| Compound | Space group | Case | Method | Remark | Result | experiment |
|---|---|---|---|---|---|---|
| scandium tantalate | P-4m2, no. 115 | - | HSE06 | - | calculated direct band gap 4.481 eV | - |
| A-type yttrium oxide | - | - | MACE-MPA-0 (machine-learned potential) | - | elastic Debye temperature θD 410.2 K | Y2O3 (Ia-3): Debye temperature 451 K |
| In₃PAsSb | P3m1, no. 156 | - | PBEsol+D3(BJ) | - | calculated bandgap 0.00 eV | - |
| Cd₂Mn₂O₇ | Fd-3m, no. 227 | - | MACE-MPA-0 (machine-learned potential) | - | softest optical mode frequency at q = 0 (negative if unstable) 65.35 1/cm | - |
| MoReS4 | - | sheet | LDA | - | electronic density of states near the Fermi level (within about 0.2 eV) 0.498 states/eV per atom | - |
| ZrNbN₂ | Imma, no. 74 | - | r2SCAN | - | unit-cell parameter a 6.366 Å; lattice parameter b 8.993 Å; c 6.357 Å; ρ_calc 7.744 g/cc; average nearest-neighbor distance 2.243 Å; minimum first-shell distance around Nb 2.236 Å | - |
| VPbS2 | P63/mmc | -3% biaxial strain in the (11-20) plane, other dimensions held | PBEsol | - | strain energy 26.20 meV/atom; average in-plane stress (tensile positive) -7.639 GPa | - |
| lithium tellurate | Cmcm, no. 63 | - | revPBE | - | effective mass of electrons 0.58 m_0 | - |
| YYbAl2O6 | P-3m1 | - | PBEsol | 4f levels left out | calculated direct band gap 3.968 eV | - |
| Y₃AlO₆ | R3, no. 146 | - | SevenNet-0 (machine-learned potential) | - | softest optical mode frequency at q = 0 (negative if unstable) 151.7 1/cm | - |
| Pb₃SSe₂ | Immm, no. 71 | under biaxial strain of +2.4% in the (001) plane | PBE | - | strain energy 9.113 meV/atom; average in-plane stress (tensile positive) 2.020 GPa | - |
| delta′-LiAl₃ | - | under uniaxial strain of -0.75% in the [111] direction | PBE | - | electronic density of states near the Fermi level (within about 0.2 eV) 0.315 states/eV per atom; average Fermi velocity 11.93 10⁵ m/s | - |
| BaHgF₄ | R-3m, no. 166 | - | WC | - | atomic volume 16.8 Å^3/atom | - |
| Ta₂MoReS₈ | Cm, no. 8 | under biaxial strain of -1.2% in the (100) plane | PBE+D3(BJ) | doubtful | electronic density of states near the Fermi level (within about 0.4 eV) 0.251 states/eV per atom | - |
| bct Sn | I4/mmm | -3.6% uniaxial strain along [100] | r2SCAN | - | electronic density of states near the Fermi level (within about 0.2 eV) 0.521 states/eV per atom; average Fermi velocity 15.72 10⁵ m/s; axial stress under uniaxial loading (tensile positive) -1.144 GPa | - |
| MgCd₂Te₃ | P3m1, no. 156 | under uniaxial strain of -2.4% in the [11-20] direction | PBEsol | - | calculated bandgap 0.91 eV | - |
| Sn₅S₈Se₂ | P-3m1, no. 164 | - | PBE+D3(BJ) | - | ΔHf -0.49 eV per atom | - |
| Sn3S2Se4 | - | sheet | LDA (VWN) | - | calculated bandgap 0.82 eV | - |
| Cu₅In | Pmm2, no. 25 | - | LDA | - | calculated bandgap 0.00 eV | - |
| niobium iron antimonide | F-43m, no. 216 | - | LDA | - | atomic volume 16.9 Å^3/atom | - |
| NaLuBiI | P4/mmm | - | PBE | - | ΔHf -0.87 eV per atom | - |
| Bi₂Rh₂O₇ | Fd-3m, no. 227 | - | LAK | - | electronic density of states near the Fermi level (within about 0.4 eV) 0.398 states/eV per atom | - |
| silicon-I | - | - | r2SCAN+rVV10 | - | calculated direct band gap 2.749 eV | smallest direct gap 3.48 eV |
| Mo4SeTe7 | P3m1 | -0.5% uniaxial strain along [1-100] | rev-vdW-DF2 | - | atomic volume 24.9 Å^3/atom | - |